Calculated properties

Crystal; System; Method; Remark; Shortest Ta-Al distance from the solute [Å]; Shortest Ta-Ta distance from the solute [Å]; Shortest Ta-Ni distance from the solute [Å]; Bader charge of the Ta solute [e]; Voronoi volume of the Ta solute [Å³]
Ta substituting for Ni at the coincidence interface of NiAl(110) with bcc Ta(110); most stable site, one solute atom per 0.70 nm², matched at 2:3 surface cells, rotated by 0°, Ta strained by 0.1% and 0.1%; DFT-r2SCAN; an idealized interface, with no sites tried inside the Ta; 2.62; 2.67; 2.89; -0.85; 15.1